Compound  Space group  Functional  Result
monoclinic MnSeO4·H2O  #15  r2SCAN+U  mean Bader basin volume (Mn) 10.1 Å³; mean Bader basin volume (H) 1.7 Å³; mean Bader basin volume (Se) 8.2 Å³; mean Bader basin volume (O) 16.4 Å³
KNaWF6  P-31c  r2SCAN+U  mean Bader basin volume (K) 20.7 Å³; mean Bader basin volume (Na) 8.3 Å³; mean Bader basin volume (W) 11.3 Å³; mean Bader basin volume (F) 17.7 Å³
Heusler InAg2Sm  -  DFT-r2SCAN  mean Bader basin volume (Sm) 18.6 Å³; mean Bader basin volume (Ag) 22.5 Å³; mean Bader basin volume (In) 23.1 Å³
tetragonal Pd5Mg2Sc  #139  DFT-r2SCAN  mean Bader basin volume (Sc) 10.2 Å³; mean Bader basin volume (Mg) 5.4 Å³; mean Bader basin volume (Pd) 20.9 Å³
orthorhombic In5Zn3  #65  DFT-r2SCAN  mean Bader basin volume (Zn) 18.6 Å³; mean Bader basin volume (In) 23.9 Å³
monoclinic PtBaBr5  #15  r2SCAN+rVV10  mean Bader basin volume (Ba) 28.2 Å³; mean Bader basin volume (Pt) 17.8 Å³; mean Bader basin volume (Br) 31.6 Å³
tetragonal Au2V5Ti  #115  DFT-r2SCAN  mean Bader basin volume (Ti) 10.5 Å³; mean Bader basin volume (V) 12.2 Å³; mean Bader basin volume (Au) 23.6 Å³
Mg2HfPd3  Cmmm  DFT-r2SCAN  mean Bader basin volume (Mg) 5.7 Å³; mean Bader basin volume (Hf) 13.4 Å³; mean Bader basin volume (Pd) 25.2 Å³
orthorhombic MgSO4  #62  DFT-r2SCAN  mean Bader basin volume (Mg) 4.9 Å³; mean Bader basin volume (S) 3.3 Å³; mean Bader basin volume (O) 14.9 Å³
tetragonal AgYLa  #107  DFT-r2SCAN  mean Bader basin volume (La) 32.1 Å³; mean Bader basin volume (Y) 23.1 Å³; mean Bader basin volume (Ag) 32.6 Å³
monoclinic C5H8N2O3  #4  r2SCAN+rVV10  mean Bader basin volume (C) 6.3 Å³; mean Bader basin volume (H) 4.6 Å³; mean Bader basin volume (O) 17.2 Å³; mean Bader basin volume (N) 13.1 Å³
tetragonal Ga3Cu12Mn  #123  DFT-r2SCAN  mean Bader basin volume (Mn) 11.2 Å³; mean Bader basin volume (Cu) 12.1 Å³; mean Bader basin volume (Ga) 12.8 Å³
hexagonal Ba4Ge3S9Cl2  #173  r2SCAN+rVV10  mean Bader basin volume (Ba) 27.1 Å³; mean Bader basin volume (Ge) 12.8 Å³; mean Bader basin volume (S) 31.8 Å³; mean Bader basin volume (Cl) 32.4 Å³
orthorhombic Co2Zr7Se2  #44  DFT-r2SCAN  mean Bader basin volume (Zr) 17.3 Å³; mean Bader basin volume (Co) 22.0 Å³; mean Bader basin volume (Se) 25.2 Å³
triclinic C18H17NO4  #2  r2SCAN+rVV10  mean Bader basin volume (C) 9.4 Å³; mean Bader basin volume (H) 6.8 Å³; mean Bader basin volume (O) 16.1 Å³; mean Bader basin volume (N) 10.4 Å³
monoclinic In2Tl3KI6  #12  r2SCAN+rVV10  mean Bader basin volume (K) 22.4 Å³; mean Bader basin volume (Tl) 33.9 Å³; mean Bader basin volume (In) 32.5 Å³; mean Bader basin volume (I) 52.1 Å³
monoclinic Sn2In8Pd  #12  DFT-r2SCAN  mean Bader basin volume (Pd) 22.0 Å³; mean Bader basin volume (In) 25.6 Å³; mean Bader basin volume (Sn) 29.4 Å³
rhombohedral Sn2S3O12  #148  DFT-r2SCAN  mean Bader basin volume (Sn) 15.7 Å³; mean Bader basin volume (S) 3.6 Å³; mean Bader basin volume (O) 16.4 Å³
orthorhombic ordered Cs0.2Rb0.8H  #71  r2SCAN+rVV10  mean Bader basin volume (Cs) 41.4 Å³; mean Bader basin volume (Rb) 32.0 Å³; mean Bader basin volume (H) 20.7 Å³
orthorhombic Ag3Ca2Ge  #69  DFT-r2SCAN  mean Bader basin volume (Ca) 14.5 Å³; mean Bader basin volume (Ag) 26.8 Å³; mean Bader basin volume (Ge) 28.0 Å³
trigonal HfGa2Sr3O8  #164  DFT-r2SCAN  mean Bader basin volume (Sr) 17.2 Å³; mean Bader basin volume (Ga) 8.7 Å³; mean Bader basin volume (Hf) 9.5 Å³; mean Bader basin volume (O) 15.2 Å³
tetragonal RuNiCaP2  #119  DFT-r2SCAN  mean Bader basin volume (Ca) 12.1 Å³; mean Bader basin volume (Ni) 12.0 Å³; mean Bader basin volume (Ru) 16.6 Å³; mean Bader basin volume (P) 17.2 Å³
NbW4Mo3  Pmmm  DFT-r2SCAN  mean Bader basin volume (Nb) 13.7 Å³; mean Bader basin volume (W) 17.2 Å³; mean Bader basin volume (Mo) 15.2 Å³
CsNpTaO6  Imma  r2SCAN+U  mean Bader basin volume (Cs) 38.9 Å³; mean Bader basin volume (Np) 14.0 Å³; mean Bader basin volume (Ta) 9.0 Å³; mean Bader basin volume (O) 15.5 Å³